GaAl2As3, (010) film, film thickness ~12 Å, {110}-oriented with respect to the parent cubic axes by MS2 => CBM depth below vacuum 4.08 eV
SrNi2Ge2 [I4/mmm], (100) surface, 8.4 Å film by PBE => work function Φ 3.89 eV
w-BN [P63mc] by HSE06 => theoretical band gap 6.55 eV; vs lab value: BN (phase not stated): band gap 6.4 eV (300 K, indirect)
pyrite-type palladium diselenide, As_Se, 12.5% As doping by PBE => DOS within ~0.4 eV of E_F 0.520 states/eV per atom
RuCoAl2(1 1 0) surface [P4/mmm, no. 123], 4.1 Å slab by LDA (VWN) (remark: doubtful: it includes the strain energy of another functional's geometry) => E_surf 2.71 J/m2
Cs2BrCl [Fm-3m, no. 225] by PBEsol => isotropic aggregate V_P 2.580 km s⁻¹, aggregate shear-wave velocity V_S 1.447 km s⁻¹, Debye temperature from elastic constants 145.3 K
B3PN2 [Cmc2_1, no. 36] by r²SCAN+D4 => mean atomic volume 7.6 Å³/atom
AlBP2 [P-4m2] by PBEsol => theoretical band gap 0.52 eV
cesium silver indium chloride double perovskite, Zn_In, 1 out of 4 by PBEsol => lattice constant a 10.32 Å, average nearest-neighbor distance at the 6-coordinate dopant site 2.501 Å, relative change in volume per atom -1.858 %
InGaAs2 [P3m1, no. 156] by r²SCAN => mean atomic volume 25.6 Å³/atom
Al4P3As(0 1 0) surface [Cm, no. 8], 5.9 Å slab by HSE06@PBE => ionisation energy 5.95 eV
LiRh2Si2 [P4/mbm, no. 127], V_Si (q = 0), periodic cell with 30 atoms by r²SCAN => mean outward relaxation of the nearest neighbours around the defect -0.103 Å, max. displacement of host atoms 0.604 Å
Ti2S3Se [P3m1], neutral Se vacancy, 24-atom cell by PBE+D3(BJ) (remark: doubtful) => DOS within ~0.4 eV of E_F 0.419 states/eV per atom
Ga4P3As [P-4m2, no. 115], P_i (q = 0), periodic cell with 32 atoms by SCAN => theoretical largest eigenvalue gap in the neighborhood of the Fermi level 0.651 eV, theoretical highest occupied to lowest unoccupied eigenvalue gap 0.000 eV; vs lab value: GaP0.75As0.25 (alloy, F-43m): band gap 2.12 eV (300 K, indirect, single-crystal epitaxial film, optical measurement)
BaLaAuSi3 [Amm2, no. 38], As_Si (site 1 of 6), 1 out of 12 by r²SCAN => DOS within ~0.4 eV of E_F 0.420 states/eV per atom
platinum diarsenide [P-3m1, no. 164] by PBE => DOS within ~0.2 eV of E_F 0.460 states/eV per atom, mean Fermi velocity ⟨v_F⟩ 10.12 10⁵ m/s